We ran transition-state theory on rev-vdW-DF2//r2SCAN+rVV10 on the reaction O-H* + HfCl4 → O-HfCl3* + HCl at a full inhibitor layer of bis(dimethylamino)dimethylsilane (bound by SiMe2(NMe2)2 + H* → SiC4H12N* + C2H7N; 1.7 per nm²) on amorphous HfO<sub>2</sub> with 6.7 OH/nm² (1.19 nm² supercell, gas pressure 10 Pa) (remark: not checked against measurements; one patch of a glass that a learned potential made; with estimated vibrations) and found that its activation energy of the reaction from the adsorbed state, from the local Arrhenius slope at 250 °C is 1.43 eV, its log10 of the forward rate constant from the adsorbed state (s⁻¹) at 250 °C is -0.7 and its log10 of the reactive uptake coefficient at 250 °C is -1.9.
We ran transition-state theory on HSE06-D3(BJ)//r2SCAN+rVV10 on the reaction [C6H4N3]* + Hf(NMe2)4 → NMe2* + [C6H4N3]Hf(NMe2)3 (Hf(NMe2)4 = tetrakis(dimethylamido)hafnium) at a full inhibitor layer of benzotriazole (bound by benzotriazole + OH* → C6H4N3* + H2O; 2.1 per nm²), less one molecule per cell, on amorphous SiO<sub>2</sub> with 4.1 OH/nm² (1.45 nm² supercell, gas pressure 10 Pa) (remark: not checked against measurements; an unconfirmed saddle; one patch of a glass that a learned potential made; the reference layer relaxed to a lower form; the slab has a lower form; with estimated vibrations) and found that its activation energy of the reaction from the adsorbed state, from the local Arrhenius slope at 250 °C is 0.26 eV, its log10 of the forward rate constant from the adsorbed state (s⁻¹) at 250 °C is 10.5, its base-10 logarithm of the reverse rate coefficient in s⁻¹ at 250 °C is 1.0 and its log10 of the reactive uptake coefficient at 250 °C is -2.7.
When the reaction [C2H2N3]* + Mo(CO)6 → [C2H2N3]Mo(CO)5* + CO at a full inhibitor layer of 1,2,4-triazole (bound by triazole + NH2* → C2H2N3* + NH3; 3.4 per nm²) on amorphous Si<sub>3</sub>N<sub>4</sub> with 4.3×10¹⁴ cm⁻² NH<sub>2</sub> and 4.3×10¹⁴ cm⁻² NH (1.16 nm² supercell, gas pressure 10 Pa) is calculated with transition-state theory on HSE06-D3(BJ)//r2SCAN+rVV10 (remark: not checked against measurements; its edge-sharing tetrahedra may be unusually reactive; one patch of a glass that a learned potential made; the slab has a lower form; with estimated vibrations), the activation energy of the reaction from the adsorbed state, from the local Arrhenius slope at 250 °C is 1.29 eV, the log10 of the forward rate constant from the adsorbed state (s⁻¹) at 250 °C is 0.6, the base-10 logarithm of the reverse rate coefficient in s⁻¹ at 250 °C is 5.7 and the log10 of the reactive uptake coefficient at 250 °C is -10.4.
We ran transition-state theory on optB88-vdW//r2SCAN+rVV10 on the reaction [C6H13S]* + HfCl4 → Cl* + [C6H13S]HfCl3 at a full inhibitor layer of hexanethiol (bound by HexSH → C6H13S* + ½ H2; 5.7 per nm²) on bare Ru(0001) (1.57 nm² cell, gas at 10 Pa) (remark: not checked against measurements; from a constrained structure, not a true saddle; the top may be a constrained point on the way into the layer; with estimated vibrations) and found that its activation energy of the reaction from the adsorbed state, from the local Arrhenius slope at 250 °C is 2.92 eV, its log10 of the forward rate constant from the adsorbed state (s⁻¹) at 250 °C is -16.1 and its log10 of the reactive uptake coefficient at 250 °C is -29.9.
When the reaction [C5H7O2]* + MoOCl4 → Cl* + [C5H7O2]MoOCl3* at a full inhibitor layer of acetylacetone (enol) (bound by Hacac → C5H7O2* + ½ H2; 2.7 per nm²) on clean (110) surface of tungsten (1.48 nm² supercell, gas pressure 10 Pa) is calculated with transition-state theory on optB88-vdW//r2SCAN+rVV10 (remark: not checked against measurements; each molecule is taken to wait as the bound ion; from a constrained structure, not a true saddle; other bonds change too; the adsorbed precursor is ionized, so this holds only at about one per cell; the top may be a constrained point on the way into the layer; with estimated vibrations), the activation energy of the reaction from the adsorbed state, from the local Arrhenius slope at 400 °C is 0.80 eV, the log10 of the forward rate constant from the adsorbed state (s⁻¹) at 400 °C is 5.9 and the log10(r<sub>fwd</sub> / s⁻¹) per site at 400 °C, reverse reaction neglected is 3.6.
We ran transition-state theory on rev-vdW-DF2//r2SCAN+rVV10 on the reaction Mo(CO)6 → Mo(CO)5* + CO at a full inhibitor layer of (dimethylamino)dimethyl(octyl)silane (bound by SiMe2(nOct)(NMe2) + H* → SiC10H23* + C2H7N; 2.7 per nm²) on amorphous Al<sub>2</sub>O<sub>3</sub> with 7.2 OH/nm² (1.11 nm² supercell, gas pressure 10 Pa) (remark: not checked against measurements; from a constrained structure, not a true saddle; one patch of a glass that a learned potential made; the slab has a lower form; with estimated vibrations) and found that its activation energy of the reaction from the adsorbed state, from the local Arrhenius slope at 250 °C is 6.62 eV, its log10 of the forward rate constant from the adsorbed state (s⁻¹) at 250 °C is -51.5 and its log10 of the reactive uptake coefficient at 250 °C is -62.1.
When the reaction Ru(EtCp)2 → C14H17Ru* + H* (by C-H scission, on the surface's metal atoms; Ru(EtCp)2 = bis(ethylcyclopentadienyl)ruthenium) at a full inhibitor layer of trimethoxy(phenyl)silane (bound by SiPh(OMe)3 → SiC8H11O2* + CH3O*; 1.1 per nm²), less one molecule per cell, on clean TiN(100) surface (1.78 nm² supercell, gas pressure 10 Pa) is calculated with transition-state theory on rev-vdW-DF2//r2SCAN+rVV10 (remark: not checked against measurements; from a constrained structure, not a true saddle; other bonds change too; with estimated vibrations), the activation energy of the reaction from the adsorbed state, from the local Arrhenius slope at 250 °C is 0.98 eV, the log10 of the forward rate constant from the adsorbed state (s⁻¹) at 250 °C is 4.0, the base-10 logarithm of the reverse rate coefficient in s⁻¹ at 250 °C is 11.9 and the log10 of the reactive uptake coefficient at 250 °C is -5.0.